Simulation summary

formula & system & method & remark & result \\
\hline
Cl-covered Ge(110) & reaction GeH4(g) + Cl* → GeH3* + HCl(g) (exchange with a surface group; the two bonds swap partners) at a surface Ge atom, 1.36 nm² cell & r²SCAN+rVV10 & includes the strain of a crowded layer & ZPE shift of the forward reaction barrier, from the adsorbed state -0.06 eV; zero-point vibrational contribution to the energy of the activated complex, relative to the separated reactants -0.04 eV; zero-point vibrational energy (ZPVE) correction to the adsorption energy of the reactant before it reacts 0.02 eV; ZPE correction to the reaction energy, separated reactants → separated products -0.01 eV \\
gas-phase reaction [Mg(acac)2]2 → 2 Mg(acac)2 & acac: acetylacetonato & a collision-limit estimate on ωB97M(2)//PBE0-D3(BJ) & not checked against measurements & log10 of an upper bound on the high-pressure rate constant in s⁻¹ at 200 °C 5.7; log10 of an upper bound on the high-pressure rate constant in s⁻¹ at 300 °C 8.1; log10 of an upper bound on the high-pressure rate constant in s⁻¹ at 400 °C 9.8 \\
hexagonal copper(II) selenide & geometry optimized at the r²SCAN level & r²SCAN+SOC + Boltzmann transport with a constant mean free path & not checked against measurements & transverse orbital magnetoresistance ratio averaged over three axes for field times mean free path of 100 T nm 2.3 %; transverse orbital magnetoresistance ratio averaged over three axes for field times mean free path of 1000 T nm 74 %; longitudinal orbital MR ratio [ρ(B) − ρ(0)]/ρ(0) at Bℓ = 100 T nm, three-axis mean 0.36 %; longitudinal orbital MR ratio [ρ(B) − ρ(0)]/ρ(0) at Bℓ = 1000 T nm, three-axis mean 4.2 % \\
(001) MgO/BeO superlattice in the rock-salt structure & 2 and 1 cation planes in turn, stress-free, space group Cmc21, pseudocubic axes a ≤ b & LDA & not checked against measurements; the rock-salt cell is probably only metastable; functionals give different forms of the rock-salt cell; functionals give different space groups & lattice constant a 4.241 Å; cell parameter along the b axis 4.266 Å; unit cell parameter c 3.796 Å; formula-unit volume 17.17 Å³ \\
nitrogen incorporated in place of oxygen in an amorphous oxide of In, Ga and Zn in the atomic ratio 3:2:1 & - & DD-PBE0 & a learned potential made the glass; not checked against measurements, and a related check on crystals missed & site-to-site variation (standard deviation) of the +1/-1 defect level 0.26 eV; standard deviation over sites of the (+1/-1) transition level above the valence band maximum 0.26 eV \\
amorphous InGaZnO4 of low density (5.53 g/cm³) & O atom (neighbours Ga at 1.89 Å (which has 4 O), Ga at 1.91 Å (3 O), In at 2.12 Å (5 O); 3.04 Å from the defect) at an O vacancy (charge +1; the missing O was bonded to 1 Ga and 2 Zn; nearest metals Ga at 1.6 Å, Zn at 1.9 Å, Ga at 3.0 Å, Zn at 3.2 Å and Ga at 3.7 Å) & LAK on r²SCAN geometries & not checked against measurements; a learned potential made the glass; this form is never the stable one in HSE06 & ¹⁷O isotropic hyperfine coupling constant -42.9 MHz; principal ¹⁷O hyperfine coupling constant of smallest magnitude -33.2 MHz; ¹⁷O HFC tensor principal value of intermediate magnitude -33.3 MHz; largest-magnitude principal component of the oxygen-17 hyperfine interaction -62.2 MHz \\
a-In–Ga–Zn–O with cation ratio In:Ga:Zn = 2:1:1 & O atom (bonded to 2 In and 2 Zn; 3.84 Å from the defect) at interstitial H (charge -1; as H on metal; nearest metals Zn at 1.7 Å, Zn at 1.8 Å, In at 2.1 Å, In at 3.1 Å and In at 3.3 Å) & r2SCAN & not checked against measurements; a learned potential made the glass; usually not the lowest form at this charge; without the cell's charged background, about 0.2 eV higher per unit of positive charge; with the core hole its sign may differ & initial-state O 1s binding energy relative to the average for oxygen in the defect-free film 0.28 eV; initial-state chemical shift of the O 1s XPS binding energy from the same atom's defect-free value -0.01 eV \\
gas-phase reaction MoOF4 → MoOF3 + F & - & ωB97M(2)//PBE0-D3(BJ) & - & enthalpy of reaction at 298 K 431.3 kJ mol⁻¹ \\